When ErRh3Si2 (Imma) is calculated with r²SCAN, the elastic constant (C11) is 398 GPa, the elastic constant (C12) is 114 GPa, the elastic constant (C13) is 125 GPa, the elastic constant (C22) is 330 GPa, the elastic constant (C23) is 94.3 GPa and the elastic constant (C33) is 318 GPa.